Computed values

formula	space group	system	theory	shortest Fe–Se separation, defect charge 0 [angstrom]	Fe dopant offset from the lattice site at q = 0 [angstrom]	shortest Fe–Se separation, defect charge -1 [angstrom]	Fe dopant offset from the lattice site at q = -1 [angstrom]
rhombohedral Bi2Se3	R-3m	Fe on Bi's site	r2SCAN+rVV10	2.52	0.15	2.61	0.17